Simulation summary

A neutral In vacancy (4-fold site) in a sheet of ZnIn2S4 (28-atom cell, from the pure elements) was studied in LDA, where its E_f equals 3.28 eV.
Within PET-MAD-S 1.6 (machine-learned potential), a neutral N-site vacancy (next to 3 Al and 3 Sc) in scandium indium aluminum nitride (ScInAl₂N₄) [R3m] (32-atom supercell, referenced to the pure elements) is found to have an E_f of 4.50 eV.
A neutral F-site vacancy in rhombohedral AlF₃ (in the fluorine-rich limit, using a cell of 32 atoms) was studied in SevenNet-l3i5 (machine-learned potential), where its E_f equals 6.50 eV.
A neutral Al-on-Se antisite in a sheet of Al2SeS (36-atom cell, from the pure elements) was studied in PBEsol, where its E_f equals 3.92 eV.